Calculated properties

We ran GGA-PBEsol on the (100) face of tetragonal Ba2Y2Bi2S (barium yttrium bismuth sulfide) [I4/mmm] (7.7 Å thick) and found that its surface energy σ is 0.6 J m-2.

When the (110) face of tetragonal TiWN (titanium tungsten nitride) [I41md] (7.4 Å thick) is calculated with rev-vdW-DF2 (remark: doubtful: it includes the strain energy of another functional's geometry), the surface energy σ is 3.3 J m-2.

We ran GGA-PBEsol on the (100) face of orthorhombic Ca2Pd2Cu intermetallic [Immm] (8.5 Å thick) and found that its surface energy σ is 1.1 J m-2.

We ran PET-OMat-S (machine-learned potential) on the (11-20) face of hexagonal Co3NiCu2 intermetallic [P-6m2] (7.4 Å thick) and found that its surface energy σ is 2.2 J m-2.

When a (010)-oriented monoclinic In5P4Sb surface [Cm] (8.5 Å thick) is calculated with HSE, the surface energy σ is 0.6 J m-2.

We ran TM on the (010) surface of Sn2BiSbTe5 [Cm] (9.3 Å film) (remark: doubtful: it includes the strain energy of another functional's geometry) and found that its surface energy σ is 0.3 J m-2.

When the (010) face of orthorhombic Fe2Pt3 intermetallic [Fdd2] (6.5 Å thick) is calculated with EAM (force field) (remark: doubtful), the surface energy σ is 2.7 J m-2.

When the (11-20) face of hexagonal La2PdNiSb2 (lanthanum palladium nickel antimonide) [P-6m2] (4.5 Å thick) is calculated with GGA-PBEsol, the surface energy σ is 1.1 J m-2.

We ran EAM (force field) on the (001) face of monoclinic Pt2Ag5 intermetallic [C2/m] (12.4 Å thick) and found that its surface energy σ is 1.1 J m-2.

We ran r²SCAN on a (100)-oriented tetragonal Zn2HgSSe2 surface [I-4m2] (8.0 Å thick) and found that its surface energy σ is 0.3 J m-2.

We ran r²SCAN on a (010)-oriented orthorhombic HfGeSi2O8 surface [Cmm2] (9.5 Å thick) and found that its surface energy σ is 1.3 J m-2.

We ran PET-OMAD-S (machine-learned potential) on the (110) face of tetragonal Hf4CuZn3 intermetallic [P4/mmm] (9.1 Å thick) and found that its surface energy σ is 1.9 J m-2.